r2SCAN+D3(BJ) predicts that SiGeS2 [C2] has an enthalpy of mixing ΔH_mix from the Imma end members SiS and GeS of 10.80 meV per atom.
HSE06+D3 gives ordered Si0.25Ge0.75S [C2, monoclinic] (remark: doubtful: the cell and its end members may not have kept one structure) an enthalpy of mixing ΔH_mix from the Imma end members SiS and GeS of 0.731 meV per atom.